Simulation summary

Cu6TiSi2S9 (#44)
functional: r2SCAN meta-GGA
volume per atom: 18 Å³ per atom

Th3Si4 (Immm), (100) surface
functional: r2SCAN meta-GGA
WF: 3.2 eV

Ba2SrCa2Si2N6 (C2/c)
functional: HSE06 hybrid DFT
theoretical min. direct gap: 2.89 eV
theoretical band gap including spin-orbit coupling: 2.66 eV

Ru4Zn2Si3 (#139)
functional: r2SCAN meta-GGA
formation enthalpy: -0.5 eV per atom

TiTa2V2O10 (#113), (110) face
functional: PET-MAD, on structures that it relaxed and DFT didn't
remark: on (110), next to O, Ta and V
dissociative adsorption barrier of gas-phase H2 (MLIP, on MLIP-relaxed structures): 1.19 eV
energy barrier for H2(ads) dissociation from a machine learning force field (MLFF), with structures optimised by the same model: 1.64 eV
transition-state energy for H2 dissociation (MLIP energies and geometries): 1.19 eV

Y2WO6 (#150)
functional: r2SCAN meta-GGA
K0: 103 GPa

RbSn2As2 (#166)
functional: r2SCAN+rVV10
formation enthalpy: -0.4 eV per atom

VFePt2 (#123)
functional: r2SCAN meta-GGA
K0: 213 GPa